{"compound": "cubic SrTiO3", "space_group": "Pm-3m", "system": "Ni on Sr's site", "method": "hybrid DFT (HSE06)", "remark": "this method missed its lab check", "lowest charge state that is stable [e]": -1}
{"compound": "monoclinic HfO₂", "space_group": "P2₁/c", "system": "W dopant on a Hf site (WHf), defect charge of +2", "method": "DFT-PBEsol", "4th to 5th shortest W–O interatomic distance [Å]": 2.02, "W–O stretching force constant for the 4th to 5th nearest O atoms [eV/Å²]": 6.4, "separation between tungsten and its 6th closest neighboring oxygen atom [Å]": 2.12, "k_stretch(W–O) for the 6th nearest O [eV/Å²]": 2.4, "separation between tungsten and its 7th closest neighboring oxygen atom [Å]": 2.16, "k_stretch(W–O) for the 7th nearest O [eV/Å²]": -1.2}
{"compound": "the gas-phase dissociation Nb(NtBu)Br → Nb(NtBu) + Br", "method": "PBE0-D3(BJ)//ωB97X-D3(BJ)", "remark": "not checked against measurements", "bond dissociation energy D_0 [eV]": 4.04}
{"compound": "bare Mo(110)", "system": "MoO2Br2 adsorbed on a full inhibitor layer of (dimethylamino)trimethylsilane (bound by SiMe3(NMe2) → SiC5H14N* + ½ H2; 2.0 per nm²), 1.54 nm² cell", "method": "r2SCAN+rVV10", "remark": "not checked against measurements; the inhibitors move aside, over an unknown barrier", "adsorption energy of the intact molecule, negative when bound [eV]": -4.95}